Task: estimate the HSE06 result for a regular near-interface C-C bond in SiO2/polar-face 4H-SiC (model 4) (1.1 Å into the 4H-SiC from interface 1, the Si face, (0001), of 4H-SiC against SiO2, at a site bonded to 1 C + 3 Si) (remark: one site in one model; this method missed its lab check).
Answer: effective U for charge state -1 -0.64 eV

Task: estimate the PBEsol ΔSCF on r2SCAN+rVV10 geometries result for a surface Ti atom (bonded to 5 N, and to Co of the adsorbate; 0.1 Å below the adsorbate-free surface's top heavy atom) beside intact adsorbed CoCp(CO)2 on clean (100) surface of TiN (0.86 nm⁻² coverage) (remark: its lab check passed, but had no case like this; partly dissociated, with a bond stretched by over 18%).
Answer: XPS chemical shift of Ti 2p3/2 from the substrate component 0.13 eV

Q: What does scalar-relativistic LDA give for the Rb–Cd pair (neutral atoms, isolated) (pair energy minus the sum of the isolated-atom energies, lowest state found) (remark: not checked against measurements)?
A: The interaction energy ΔE_int at 3.5 Å is -0.201 eV.

Q: What does ωB97M-V/SMD//B3LYP-D4 give for the aqueous cleavage of the Si-O bond of Si-OH at a corner of the cube Si8O12, whose other corners bear H (a cluster model of SiO2) by HF with H3O⁺ (reactants plus 3 explicit H2O, preformed etchant complex conc. 1 M, associative mechanism) (remark: this method missed its lab check; in ωB97M-V/SMD it lies below a neighboring minimum, so is no barrier from that side)?
A: The Gibbs free energy of the second transition state (H transfer) relative to the separated reactants at 25 °C is 27.7 kJ mol⁻¹.

Q: What does r2SCAN give for In (space group I4/mmm) (body-centred tetragonal structure, in tension along [001], other stresses relaxed) (remark: in r2SCAN the structure is unstable, or nearly so, even before it's strained)?
A: The dilatation at 15% applied strain in tension is 4.7 %, the dilatation at 17.5% applied strain in tension is 5.9 %, the dilatation at 20% applied strain in tension is 7.3 %, the dilatation at 22.5% applied strain in tension is 8.8 %, the dilatation at 25% applied strain in tension is 10.4 % and the dilatation at 27.5% applied strain in tension is 12.2 %.

Task: estimate the r2SCAN+rVV10//rev-vdW-DF2 result for SiCl3CH3 adsorbed on the Ru (0001) facet (remark: the same calculation in rev-vdW-DF2 missed its lab check on binding energies).
Answer: ΔG of adsorption at 200 °C and a pressure of 10 Pa, harmonic adsorbate model 0.34 eV, ΔG of adsorption at 300 °C and a pressure of 10 Pa, harmonic adsorbate model 0.59 eV and ΔG of adsorption at 400 °C and a pressure of 10 Pa, harmonic adsorbate model 0.82 eV

Q: What does HSE06 give for Be17Zr2 (space group R-3m) (r2SCAN-optimized geometry)?
A: The (ρ₀λ)_a, constant mean free path is 18.7 ×10⁻¹⁶ Ω m², the ρ₀λ product along c (constant mean free path approximation) is 17.8 ×10⁻¹⁶ Ω m² and the ρλ (constant λ, from direction-averaged σ) is 18.4 ×10⁻¹⁶ Ω m².

Task: estimate the LDA result for Ca-Zr co-doped wurtzite AlN with 8.33% Ca and 8.33% Zr on the cation sites ((0001) growth plane, -3% biaxial strain, one quasi-random Al40Ca4Zr4N48 simulation cell, free of domain walls) (remark: the same calculation in r2SCAN+rVV10 missed its lab check).
Answer: effective piezoelectric coefficient d33,f of a clamped film along the film normal 3.40 pm/V

Q: What does r2SCAN give for Sn-for-Si substitution at the Σ11 (113)[1-10] symmetric tilt grain boundary in cubic fluorite-type CoSi2 (solute at the Si site with the most free volume, 1 atom per 0.94 nm²) (remark: not checked against measurements)?
A: The impurity segregation energy with respect to a substitutional lattice site in bulk CoSi2 (negative if bound) is -0.84 eV.

Task: estimate the LAK on r2SCAN geometries result for an O atom (bonded to 1 In, 1 Ga and 3 Zn; 2.63 Å from the defect) at interstitial H (charge -1; as H on metal; nearest metals Zn at 1.7 Å, Zn at 1.8 Å, In at 2.2 Å, Zn at 2.5 Å and In at 3.2 Å) in InGaZnO4 (amorphous) (remark: such values missed their lab check; a learned potential made the glass; usually not the lowest form at this charge).
Answer: ¹⁷O QCC (C_Q) -2.38 MHz

Q: What does scalar-relativistic r2SCAN give for the C–Ru pair (neutral atoms, isolated) (lowest-energy state found, zero impact parameter, as a function of c.m. collision energy) (remark: not checked against measurements)?
A: The minimum approach distance at an energy of 1 eV is 1.226 angstrom, the minimum approach distance at an energy of 3 eV is 1.191 angstrom, the minimum approach distance at an energy of 10 eV is 1.107 angstrom, the minimum approach distance at an energy of 30 eV is 0.977 angstrom, the minimum approach distance at an energy of 100 eV is 0.794 angstrom and the minimum approach distance at an energy of 300 eV is 0.606 angstrom.

Q: What does r2SCAN+rVV10//rev-vdW-DF2 give for the elementary step *EtCp + *O → *cyclo[C(CH2CH2)CHCHCHCH] + *OH over Mo(110) (remark: not checked against measurements)?
A: The reaction energy with each species adsorbed separately is 0.50 eV.

Task: estimate the r2SCAN+rVV10 result for the etch step NF3(g) → F (on 1 Ge) + NF2 (near the surface, with no covalent bond to it) (NF3 breaking its N-F bond) on bare Ge(111), with adatoms and rest atoms (2×2) (1.66 nm² cell).
Answer: interatomic F-N distance in the activated complex (bond cleaved by the reaction) 1.68 angstrom and ν_imag of the transition state (lower bound) 287 1/cm

Task: estimate the LAK on r2SCAN geometries result for a Zn atom (bonded to 4 O; 2.66 Å from the defect) at interstitial H (charge +1; as a hydroxyl; nearest metals Zn at 2.5 Å, Zn at 2.6 Å, Zn at 2.6 Å, Zn at 2.7 Å and Zn at 2.7 Å) in amorphous In-Zn oxide (In:Zn = 1:1) (remark: such values missed their lab check; a learned potential made the glass; the structure isn't a minimum in HSE06; includes a lasting rearrangement of the glass).
Answer: nuclear quadrupole coupling constant C_Q of ⁶⁷Zn 31.8 MHz

Task: estimate the RPBE//rev-vdW-DF2 result for the reaction NCCHO* → HCO* + CN* on Cu(111) (remark: not checked against measurements).
Answer: reaction energy with each species adsorbed separately -0.01 eV

Q: What does r2SCAN give for an O atom (neighbours Ga at 1.81 Å (which has 3 O), Ga at 1.87 Å (4 O), In at 2.25 Å (5 O); 2.86 Å from the defect) at an O vacancy (charge +1; the missing O was bonded to 2 Ga and 1 Zn; nearest metals Ga at 1.8 Å, Ga at 1.8 Å, Zn at 2.7 Å, Ga at 3.5 Å and Zn at 3.5 Å) in In-Ga-Zn oxide (amorphous, 2:3:1 metal atomic ratio) (remark: not checked against measurements; a learned potential made the glass; this form is never the stable one in HSE06)?
A: The A_iso(¹⁷O) is -21.7 MHz, the ¹⁷O hyperfine coupling A_xx (smallest-magnitude principal value) is -8.2 MHz, the ¹⁷O hyperfine principal value (intermediate in magnitude) is -8.4 MHz and the oxygen-17 principal hyperfine parameter A of largest magnitude is -48.4 MHz.

Q: What does r2SCAN give for an O atom (bonded to 2 Ga and 2 Zn; 3.55 Å from the defect) at interstitial H (charge +1; as a hydroxyl; nearest metals Ga at 2.4 Å, Ga at 2.5 Å, Zn at 2.8 Å, Zn at 2.9 Å and Zn at 3.3 Å) in amorphous Ga-Zn-O with Ga:Zn = 2:1 (remark: not checked against measurements; a learned potential made the glass; includes a lasting rearrangement of the glass; without the cell's charged background, about 0.2 eV higher per unit of positive charge; with the core hole its sign may differ)?
A: The ΔE_B(O 1s, initial state) with respect to the pristine-film O average is 0.49 eV and the initial-state O 1s core-level shift (CLS) from the same atom's binding energy in the pristine structure is -0.27 eV.

Q: What does HSE06 on r2SCAN+rVV10 geometries give for Y-doped rocksalt Zn0.67Mg0.33O with Y on 4.17% of cation sites and charge-compensating cation vacancies on 2.08% (no applied stress, one SQS realization with cell contents Zn29Mg16Y2O48) (remark: not checked against measurements)?
A: The E_VBM − E_VBM(wurtzite), aligned at the anions is 0.14 eV and the conduction band edge position relative to the wurtzite conduction band edge, aligned at the anions is 0.55 eV.

Q: What does HSE06-D3//r2SCAN+rVV10 give for Si2Cl6 on a single free h-BN sheet (adsorbed as the whole molecule, 0.74 per square nanometre) (remark: not checked against measurements)?
A: The adsorbate binding energy E_b (more negative = stronger binding) is -0.57 eV.

Q: What does r2SCAN ΔSCF on r2SCAN+rVV10 geometries give for a surface Ir atom (bonded to 9 Ir, and to Si of the adsorbate; 1.2 Å below the adsorbate-free surface's top heavy atom) beside intact adsorbed SiF2 on Ir(111) surface with a 1/4 ML (2×2) oxygen overlayer in fcc hollow sites (0.98 nm⁻² coverage) (remark: its lab check passed, but had no case like this; a bond of the surface opens)?
A: The Ir 4f7/2 core-level binding energy (CLBE, Fermi-level reference, aligned to one measured peak) is 60.26 eV, the XPS chemical shift of Ir 4f7/2 from the substrate component is -0.54 eV, the initial-state term of ΔE_B(Ir 4f7/2) relative to the substrate line is -0.73 eV and the final-state contribution to the Ir 4f7/2 core-level shift relative to the substrate peak is 0.19 eV.

Q: What does HSE06 give for a Bi-for-Hf substitution in monoclinic HfO2 (space group P21/c) (total spin moment of 0 μB in the +1 charge state and 1 μB in the 0 charge state) (remark: one charge is never the lowest (negative U); the host also self-traps holes; such values missed their lab check)?
A: The 0 K emission peak width (FWHM) for capture of a VBM hole by the 0 charge state is 0.56 eV.

Q: What does transition-state theory on rev-vdW-DF2//r2SCAN+rVV10 give for the reaction O-H* + RuCp2 → O-Ru(C5H5)* + CpH (RuCp2 = bis(cyclopentadienyl)ruthenium) on a-Ta2O5 with a surface OH coverage of 4.7 per nm² (1.27 nm² periodic slab, gas held at 10 Pa) (remark: this method missed its lab check on sticking probabilities; one patch of a glass that a learned potential made; the slab has a lower form)?
A: The Arrhenius activation energy E_a with the adsorbed state as initial state, T = 250 °C is 1.30 eV, the log10[k(250 °C)/s⁻¹] for the adsorbed precursor state reacting is -0.4, the log10 of the backward rate constant (s⁻¹) at 250 °C is 9.2 and the log10 of the reactive sticking coefficient at 250 °C is -11.8.

Q: What does detailed balance with unit sticking on rev-vdW-DF2 give for SiBrI3 adsorbed on the Si-terminated Mo3Si(110) surface (remark: this method missed its lab check on binding energies)?
A: The log10 of the desorption rate constant in s⁻¹ at 200 °C is -8.2, the log10 of the desorption rate constant in s⁻¹ at 300 °C is -3.8 and the log10 of the desorption rate constant in s⁻¹ at 400 °C is -0.7.

Q: What does PBEsol give for P42/nmc tetragonal ZrO2, Ba on 3.12% of cation sites, compensating O vacancies on 1.56% of O sites (lattice-matched to the polar phase's (111) plane under 0% biaxial strain, own minimum-energy orientation, cation disorder from a single Zr31BaO63 SQS) (remark: not checked against measurements)?
A: The average high-frequency dielectric constant ε_∞ is 5.52.

Task: estimate the RPBE result for a lone Cu ad-atom on Rh(100) (remark: the same calculation in r2SCAN+rVV10 missed its lab check on metal adatoms).
Answer: adatom binding energy relative to the free atom (negative = bound) -2.991 eV

Task: estimate the r2SCAN+rVV10 result for one He atom in amorphous phase of Al2O3 (at the bottleneck of one cell, in a ring of 5 Al and 5 O atoms, centered 1.58 Å from the nearest atom of the unperturbed glass, shortest contact He–Al 1.74 Å) (remark: not checked against measurements; a learned potential made the glass; bonds of the glass change).
Answer: percolation barrier for permeation through the glass, measured from the free gas 1.94 eV, activation energy for diffusion, from the most stable site to the top of the easiest path through the glass 1.83 eV and ΔE_ZPE for the barrier to permeation 0.09 eV

Q: What does rev-vdW-DF2//r2SCAN+rVV10 give for H2 adsorbed on a full inhibitor layer of 3-hexyne (bound by hexyne → C6H9* + ½ H2; 3.4 per nm²) on bare tungsten(110) (surface cell area 1.48 nm²) (remark: r2SCAN+rVV10 missed its lab check on layers' densities and losses)?
A: The E_ads of the molecule (negative = bound) is -0.32 eV.

Q: What does HSE06-D3(BJ)//r2SCAN+rVV10 give for a neutral Si atom on In's site in clean (10-10) face of InN (1.61 nm² supercell) (remark: r2SCAN+rVV10 missed its lab check; its electronic state is in doubt)?
A: The ΔE_seg(L6→L1, the top layer), negative for favourable segregation is -0.06 eV, the segregation energy from the 6th to the 2nd atomic layer, negative if favorable is -0.96 eV, the segregation energy, 6th atomic layer → 3rd atomic layer (negative = favourable) is 0.01 eV and the segregation energy to the 4th atomic layer from the 6th (negative = energetically favored) is -0.19 eV.

Task: estimate the HSE06-D3(BJ) on r2SCAN+rVV10 geometries result for a heterobilayer of MoS2 stacked on polar α-In2Se3 (√7×√7 on 2×2 cells, rotated by 19°, the polar layer strained to fit, the polar layer's dipole towards MoS2, which lies on its fourfold side) (remark: not checked against measurements).
Answer: electrostatic potential difference (top vacuum minus bottom vacuum) 1.302 V

Q: What does transition-state theory on r2SCAN+rVV10 give for the reaction Ru(tmm)(CO)3 → Ru(CO)3* + tmm* (Ru(tmm)(CO)3 = tricarbonyl(trimethylenemethane)ruthenium) at a full inhibitor layer of butanethiol (bound by BuSH → C4H9S* + H*; 5.1 per nm²) on clean C54-TiSi2(001) (1.57 nm² periodic slab, gas held at 10 Pa) (remark: not checked against measurements; a surface atom is drawn up, over an unknown barrier; from a constrained structure, not a true saddle; its electronic state is in doubt; other bonds change too; the final products' energy is unknown; the slab has a lower form; with estimated vibrations)?
A: The log10(r_net / s⁻¹) per site at 150 °C, competing reactions neglected is -42.3, the log10(r_net / s⁻¹) per site at 250 °C, competing reactions neglected is -34.6 and the log10(r_net / s⁻¹) per site at 350 °C, competing reactions neglected is -29.4.

Task: estimate the B3LYP-D4/C-PCM with no outer waters result for aqueous-phase [Co(C3H2O4)(H2O)4]+ (octahedral, singlet, ligand bound by 2 carboxyl O; ligand, in any protonation state: malonate).
Answer: maximum harmonic vibrational wavenumber 3775 1/cm

Q: What does rev-vdW-DF2 on r2SCAN+rVV10 geometries give for one Ag atom on a free-standing h-BN sheet, one layer thick, with a 21.8° grain boundary built from 5-7 dislocation cores with N-N bonds (remark: the same calculation in r2SCAN+rVV10 missed its lab check)?
A: The binding energy at the most stable site, relative to the free atom (positive = bound) is 0.21 eV, the transition-state energy for penetration relative to the free atom is 4.64 eV, the lowest-energy-site energy with respect to an adatom on the pristine monolayer is -0.03 eV and the energy at the top of the pass-through path measured from the adatom state on the pristine monolayer is 4.81 eV.